Calculated properties

cubic ordered AlSb0.75As0.25 [No. 215], point defect C_As, an ordered alloy
functional: HSE06
nearest-neighbor C-Al distance (charge state 0): 2.03 Å
displacement of C from the lattice site in charge state 0: 0.02 Å
nearest-neighbor C-Al distance (charge state -1): 2.04 Å
displacement of C from the lattice site in charge state -1: 0.01 Å